DFT results

Calculations on Pb5SnS5Se in No. 6 (+2% strain applied along the [100] axis) with HSE yield a cell volume per atom of 27 Å3/atom.
With HSE, we obtain for Pt3In in No. 139 (uniaxial strain ∥ [110]: +2.4%, transverse dimensions constant) a density of states N(E) averaged over approximately E_F ± 0.2 eV of 0.569 states/eV per atom, an average v_F of 4.967 10⁵ m/s, a strain energy E_s of 7.544 meV/atom and a longitudinal stress in uniaxial tension (+) or compression (−) of 5.831 GPa.
With MACE-MPA-0 (machine-learned potential), we obtain for RbZn4P3 in R-3m (remark: without LO-TO splitting) a highest phonon wavenumber at q = 0 (without LO–TO splitting) of 314 cm⁻¹.
With r²SCAN, we obtain for NbCo in No. 62 a density of states N(E) averaged over approximately E_F ± 0.4 eV of 1.004 states/eV per atom.
Calculations on Sc2InTe in No. 194 (constrained to the Sc2InSe lattice) with PET-OMat-S (machine-learned potential) yield a VRH shear modulus G of 22.95 GPa, a Hill Young's modulus E_H of 63.27 GPa, a C11 of 95.54 GPa, a C12 of 72.62 GPa, a C13 of 88.99 GPa and a C33 of 120.6 GPa.
Calculations on MnCuPt6 in I4/mmm with SevenNet-l3i5 (machine-learned potential) yield a cell volume per atom of 15 Å3/atom.
Calculations on RaPdCl6 in No. 166 with r²SCAN (remark: doubtful) yield an average electron effective mass of 0.58 m₀.
With r²SCAN, we obtain for Pb5MgSe3S3 in No. 123 a bulk elastic modulus of 51 GPa.